RPBE on r2SCAN+rVV10 geometries predicts that Zn adatom on suspended graphene with a 5-7 tilt grain boundary (misorientation angle 21.8°) (remark: the same calculation in r2SCAN+rVV10 missed its lab check) has a binding energy at the global-minimum site with respect to the free atom, positive if bound of -0.09 eV, a relative energy of the permeation transition state (reference: isolated atom) of 7.25 eV, an energy relative to an adatom on the pristine sheet at its deepest site of -0.01 eV and a ΔETS for passing through the sheet (ref. adatom on pristine sheet) of 7.15 eV.
r2SCAN on r2SCAN+rVV10 geometries predicts that a C atom (in a molecule with no bond to the surface; bonded to 2 O and C) of intact adsorbed acetic acid on (0001)-oriented β-Si3N4 with surface concentrations of 6.0 × 10¹⁴ NH2/cm² and 6.0 × 10¹⁴ NH/cm² (coverage = 0.67/nm2) (remark: less sure, as electrons probably drifted into a level that the hole pulls down) has a C Bader charge (core-hole state, incl. hole charge) of 0.47 e and a number of electrons gained by the adsorbate on core-hole formation from Bader analysis, which overestimates the charge transfer of 0.15.
r2SCAN meta-GGA predicts that glide on (110) with slip vector 1/2[1-11] in cubic cobalt monoaluminide in Pm-3m (3% tensile strain normal to the plane, including the work done against the constant normal stress) (remark: not checked against measurements) has a γus (normal and lateral relaxation) of 1257 mJ/m² and a fraction of the full slip at which the generalized stacking fault energy peaks, also relaxed laterally of 0.5.
r2SCAN+rVV10 predicts that AlMe2Cl on the (100) face of bare Cu (adsorbed without dissociation, 0.99/nm²) has a surface deformation energy of 0.08 eV, an adsorbate deformation energy of 0.99 eV, an interaction energy of the deformed adsorbate and surface of -2.60 eV and a nonlocal vdW term of the adsorption energy of -0.47 eV.
r2SCAN+rVV10 predicts that atomic F adsorbed on H-covered Co(0001) (1 ML H in fcc sites) (adsorbate loading of 1.19 per nm²) (remark: at best metastable, as a reacted form is lower in r2SCAN+rVV10) has a net Bader charge of the adsorbate of -0.70 e, a work function change upon adsorption of 0.26 eV and an absolute net spin population of the adsorbate from Hirshfeld analysis of 0.14 μ_B.
LAK on r2SCAN geometries gives a Ga atom (bonded to 4 O at 1.84 to 1.85 Å) in amorphous InGaZnO4 (defect-free, quenched sample 2) (remark: such values missed their lab check; a learned potential made the glass) a C_Q(⁷¹Ga) of 11.2 MHz.
DFT (PBEsol) predicts that the band of the symmetric Si-Cl stretch of Cl bonded to Si (mixed with the Si-Si stretch of SiH bonded to two Cl and Si; one mode per cell) at the reacting site after the step SiH2Cl2(g) → SiHCl2* + H* (at two bonded surface atoms (bare Si and bare Si)) on otherwise hydrogen-covered silicon (110) face (cell covering 1.3 square nanometres) (remark: not checked against measurements; the product may have lower forms) has an infrared band strength per cell for out-of-plane polarisation of 27 km/mol.
a collision-limit estimate on CCSD(T)//PBE0-D3(BJ) predicts that the gas-phase reaction InCl2(OH) → InCl2 + OH (remark: not checked against measurements) has a log10 of an upper bound on the high-pressure rate constant in s⁻¹ at 200 °C of -20.3, a log10 of an upper bound on the high-pressure rate constant in s⁻¹ at 300 °C of -13.7 and a log10 of an upper bound on the high-pressure rate constant in s⁻¹ at 400 °C of -9.1.
r2SCAN+rVV10 predicts that Be-doped wurtzite ZnO with Be on 8.33% of cation sites (σ = 0, single SQS configuration, Zn44Be4O48) has a mean Z*⊥(Zn), perpendicular to c of 2.07 e, a mean Z*zz of Zn (z ∥ c) of 2.12 e, a mean Z*⊥(Be), perpendicular to c of 1.96 e, a mean Z*zz of Be (z ∥ c) of 1.99 e, a mean Z*⊥(O), perpendicular to c of -2.06 e and a mean Z*zz of O (z ∥ c) of -2.11 e.
PBE0-D3(BJ)/SMD//B3LYP-D4 predicts that the hydrolysis of the Si-H bond of Si(GeH3)2(OH)-H (SiGe cluster model) in water (in pure water, 3 extra waters treated explicitly, direct reaction without adduct formation, not the most favorable pathway found) (remark: this method missed its lab check) has an overall free-energy barrier ΔG‡ (25 °C, largest climb from the reactants or any earlier minimum) of 99.5 kJ/mol.
rev-vdW-DF2 predicts that H out-diffusion at the Mo(110) surface (surface coverage of 10.7 H atoms per nm², 6 per supercell, most weakly adsorbed atom going from its most favorable site no deeper than 2.15 Å to its most favorable surface site, the rest left on the surface) (remark: not checked against measurements; only for the fall into a nearer minimum, so the whole way out may be far slower; rough, as the saddle is mainly a motion of other atoms; the saddle leads to a state with another adatom moved) has an attempt frequency ν0 (T = 300 °C) of 1.1e+13 s⁻¹.
HSE06-D3(BJ)//r2SCAN+rVV10 gives the reaction O-[C3H9Si]* + Ru(EtCp)2 → O-Ru(EtCp)* + [C3H9Si]EtCp (Ru(EtCp)2 = bis(ethylcyclopentadienyl)ruthenium) at a full inhibitor layer of (dimethylamino)trimethylsilane (bound by SiMe3(NMe2) + H* → SiC3H9* + C2H7N; 3.9 per nm²), less one molecule per cell, on a-Ta2O5 (4.7 OH/nm²) (cell footprint 1.27 nm²) (remark: not checked against measurements; a higher saddle may lie on the way; from a constrained structure, not a true saddle; one patch of a glass that a learned potential made; the slab has a lower form) a ΔETS (vs. separated reactants) of 2.41 eV.